Compound, Symmetry, experimental value, Method, Result
As4 Mg1 Mn2 Rb2 Zn1, "C222, #21", -, r2SCAN, mass density 4.34 g/cc; E_compound − E_competing phases 30 meV/atom; cohesion energy 2.86 eV/atom; DOS at the Fermi level 0.32 per eV per atom
MnP-type NiSi, -, density 5.927 g/cm³ (X-ray), r2SCAN, mass density 6.06 g/cc; E_compound − E_competing phases -29 meV/atom; cohesion energy 5.12 eV/atom; DOS at the Fermi level 0.25 per eV per atom
Cu1 Ga2 Li4 S8 Sb1, "P-42m, #111", -, PBE0, mass density 3.13 g/cc; E_compound − E_competing phases 21 meV/atom
Ga4 In10 Se21, "P31c, #159", -, r²SCAN+rVV10, mass density 5.41 g/cc; E_compound − E_competing phases 19 meV/atom; cohesion energy 3.39 eV/atom
Li1 Nb1 O2, "P-6m2, #187", -, r2SCAN, mass density 5.72 g/cc; E_compound − E_competing phases 14 meV/atom; cohesion energy 6.02 eV/atom
As2 H4 O8 Zn1, "Fdd2, #43", -, r2SCAN, mass density 3.12 g/cc; cohesion energy 3.85 eV/atom
Na2 Ni1 Pt2 Si3, "P3m1, #156", -, r²SCAN+rVV10, mass density 6.12 g/cc; E_compound − E_competing phases 243 meV/atom; cohesion energy 4.55 eV/atom; DOS at the Fermi level 0.42 per eV per atom
Ac9 Ba1 Ge2 Se8, "P4/nmm, #129", -, r2SCAN, mass density 7.49 g/cc; E_compound − E_competing phases 4 meV/atom; cohesion energy 5.08 eV/atom; DOS at the Fermi level 0.35 per eV per atom